r2SCAN gives W on the Ni site at the (011) twin boundary in MnP-type NiSi (substitutional at the most compressed Ni site, one solute per 0.66 nm²) (remark: not checked against measurements) an E_seg relative to a substitutional site in bulk NiSi (negative if bound) of 0.29 eV.